Calculated properties

Within r²SCAN, a Zn atom (bonded to 4 O; 2.41 Å from the defect) at interstitial H (charge -1; as a hydroxyl; nearest metals Zn at 2.4 Å, Zn at 2.4 Å, Zn at 2.6 Å, Zn at 2.8 Å and In at 2.9 Å) in amorphous oxide of In and Zn in the atomic ratio 1:5 (remark: not checked against measurements; a learned potential made the glass; it may ionize in a larger cell; metals trap two of the electrons, and in HSE06 such forms are almost never as stable as charge +1; without the cell's charged background, about 0.2 eV higher per unit of positive charge; with the core hole its sign may differ) is found to have a Zn 1s BE shift (initial state only) vs. mean Zn BE of the defect-free film of 0.11 eV and a Zn 1s binding energy shift in the initial-state approximation, relative to the same atom without the defect of 0.27 eV.
A Zn atom (bonded to 4 O; 3.92 Å from the defect) at an O vacancy holding two H (charge 0; as two H on metals; the missing O was bonded to 1 Ga and 3 Zn; nearest metals Zn at 1.6 Å, Ga at 2.0 Å, Zn at 2.2 Å, Zn at 2.3 Å and Ga at 3.3 Å) in amorphous Ga-Zn oxide (Ga:Zn = 1:5) was studied in r²SCAN (remark: not checked against measurements; a learned potential made the glass; with the core hole its sign may differ), where its Zn 1s BE shift (initial state only) vs. mean Zn BE of the defect-free film equals -0.19 eV and its Zn 1s binding energy shift in the initial-state approximation, relative to the same atom without the defect equals -0.10 eV.